At the RPBE//rev-vdW-DF2 level, the reaction chd* → cyclo[CH2CHCHCHCHCH]* + H* on Ru(0001) precovered with 1.3 hfac per nm² (1.59 nm² cell, chd: 1,3-cyclohexadiene, hfac: hexafluoroacetylacetonate) (remark: the clean surface's cell may differ in width) shows an E$_{TS}$(covered) − E$_{TS}$(clean), both relative to the gas phase of -0.09 eV.